Simulation summary

monoclinic HfO2, Al-H pair (Al_Hf–H_i), net spin moment: 1 μB for charge +1, 0 μB for charge 0 by r2SCAN (remark: the same atoms are lower as another defect; one charge would lose its carrier to a band; from an extrapolated curve; such values missed their lab check) → E_rel (q = +1, from the q = 0 geometry) 0.74 eV, Huang–Rhys factor for lattice relaxation after the charge-state change 0 → +1, evaluated in charge state +1 24